At the TPSS level, GeO<sub>2</sub> [Pbca, No. 61] shows an electron effective mass of 0.24 mₑ. At the r²SCAN level, Al<sub>5</sub>Ag<sub>4</sub>Ni [P3m1, No. 156] (-1% biaxial strain parallel to (0001)) shows a density of states N(E) averaged over approximately E<sub>F</sub> ± 0.2 eV of 0.349 states/eV per atom, a strain energy per atom of 1.958 meV per atom and an average in-plane normal stress (+ tensile, − compressive) of -1.877 GPa. At the r²SCAN level, Cs3Na2Cl3IBr [I-4m2] shows a volume per atom of 41.5 Å³ per atom. According to r²SCAN, TaPt8 [I4/mmm] has a volume per atom of 15.5 Å³ per atom. According to HISS, In<sub>2</sub>Pd<sub>2</sub>AgNi [P3m1, No. 156] (ε<sub>biax</sub> = +2% in the (11-20) plane, all other strains zero) has a density of states N(E) averaged over approximately E<sub>F</sub> ± 0.2 eV of 0.309 states/eV per atom, a strain energy per atom of 10.54 meV per atom and an average in-plane normal stress (+ tensile, − compressive) of 4.989 GPa. At the r²SCAN level, Co3PtNi4 [P4/mmm] shows a volume per atom of 11.4 Å³ per atom. At the LAK level, PbCsGeO<sub>3</sub>F [P-6m2, No. 187] shows a directionally averaged hole effective mass (harmonic mean) of 1.190 mₑ. According to HSE12s, ZnBaSb<sub>2</sub> [P4/nmm, No. 129] (+2.4% biaxial strain parallel to (001)) has a volume per atom of 31.3 Å³ per atom.